Computed values

- sulfur substituted on the Al sublattice at the symmetric (112)[1-10] tilt grain boundary in θ-CuAl<sub>2</sub>, solute coverage 1.21 atoms/nm²: r2SCAN meta-GGA (remark: may include another fault beside the boundary; a lower structure may exist) minimum S–Al separation 2.25 Å, minimum S–Cu separation 2.45 Å, increase in normal expansion over the pure, solute-free grain boundary 0.03 Å
- S substituting for Sc at the Σ3 (112)[1-10] symmetric tilt grain boundary in L12 Al3Sc, solute coverage 0.61 atoms/nm²: r2SCAN meta-GGA minimum S–Al separation 2.44 Å, minimum S–Sc separation 2.55 Å, net atomic charge of the S solute from Bader analysis -1.63 e, increase in normal expansion over the pure, solute-free grain boundary 0.05 Å